Computed values

## BaZnO₂ (0001) deposited on CuInO₂ (01-12), lattice match 2
r²SCAN+rVV10 results
work of separation: 1.30 J m-2
minimum interfacial distance: 1.94 angstrom
interfacial dipole energy: -0.815 eV

## Cmcm BaPd(010) on F-43m NbRuSb(110), fit 2
r²SCAN+rVV10 results
minimum interfacial distance: 2.72 angstrom
interfacial dipole energy: -2.04 eV

## ZrN (100) deposited on bcc W (110), lattice match 2
r²SCAN+rVV10 results
work of separation: 3.24 J m-2
minimum interfacial distance: 2.30 angstrom
work function difference (film minus the substrate): -2.83 eV

## MgSb on an a-SiO₂ substrate
DFT-r2SCAN results
remark: a learned potential made the glass
effective work function (EWF): 3.61 eV
separated-electrode WF: 3.75 eV
unrelaxed W_sep: 0.871 J m-2

## Fm-3m Co2MnGa(110) on Fd-3m Ge(110)
r²SCAN+rVV10 with HSE06 band edges results
remark: this method failed a lab check: a barrier's change between two metals on one substrate
Schottky barrier to the conduction band: 0.464 eV
Schottky barrier to the valence band: 0.207 eV

## NiAl (110) deposited on HfO₂ (001) (baddeleyite structure)
r²SCAN+rVV10 with HSE06 band edges results
Schottky barrier to the conduction band: 1.65 eV

## Hf2TiN2 (C2/m)
DFT-r2SCAN results
magnetic moment per atom: 0.0 μ_B/atom

## Pt (100) on a RuS₂ (100) substrate
r²SCAN+rVV10 with HSE06 band edges results
remark: this method failed a lab check: a barrier's change between two metals on one substrate
Schottky barrier to the conduction band: 0.470 eV
Schottky barrier to the valence band: 1.28 eV